First-principles data

Within DFT (PBEsol), half-Heusler ScPdSb (space group F-43m, #216) (+2.25% (110) biaxial strain, out-of-plane dimension fixed) is found to have a ⟨dNN⟩ of 2.751 Å, a shortest bond length from Sc to its first coordination sphere of 2.749 Å and a longest center-to-vertex distance in the Sc coordination polyhedron of 2.782 Å. tin platinum selenide (SnPt3Se8) (space group C2/m, #12) (+2% isotropic strain within the (100) plane) was studied in PBE+D3(BJ), where its longest center-to-vertex distance in the Se coordination polyhedron equals 2.736 Å and its strain perpendicular to the (100) plane equals -3.114 %.